First-principles data

Compound  Space group  Functional  Remark  E_mix (ref. Hf₅SSe₉ and Zr₅SSe₉, both Cm) [meV per atom]
ordered Hf₀.₄Zr₀.₆S₀.₂Se₁.₈  Cm, No. 8  HSE06+D3(BJ)  doubtful: it includes the strain energy of another functional's geometry  -0.232